First-principles data

CaMoO4 [I41/amd] by HSE06 → lattice parameter a 7.377 Å, cell parameter along the c axis 6.620 Å, calculated density 3.688 g/cm3, avg. NN distance rNN 1.858 Å, shortest nearest-neighbor distance 1.753 Å; vs experimental value: CaMoO4 (I41/a): density = 4.255 g/cm³ (single crystal, 298 K)
BaCaCu2Si2 [P-3m1], Bi substituting for Si, 1 in 8 by r²SCAN → lattice parameter a 4.151 Å, cell parameter along the c axis 9.358 Å, average nearest-neighbor distance at the 3-coordinate dopant site 2.621 Å, change in average atomic volume 3.263 %
vanadium aluminium carbide MAX phase [P63/mmc] by r²SCAN → lattice parameter a 2.886 Å, cell parameter along the c axis 13.12 Å; vs experimental value: a = 2.91, c = 13.1 Å (MAX phase, single crystal)
chalcopyrite silver indium disulfide [I-42d] by GGA-PBEsol → lattice parameter a 5.801 Å, cell parameter along the c axis 11.34 Å; vs experimental value: a = 5.828, c = 11.19 Å (chalcopyrite, L.T., 298 K)